First-principles data

Formula & Symmetry & System & Functional & Remark & Orientationally averaged effective hole mass (harmonic average) [m₀] \\
\hline
orthorhombic CuGaMg$_2$Se$_4$ & No. 40 & - & AK13 & doubtful & 1.473 \\
monoclinic ordered MgZnSi$_{0.5}$Ge$_{0.5}$O$_4$ & No. 8 & under an applied pressure of 12 GPa & TPSS & - & 1.679 \\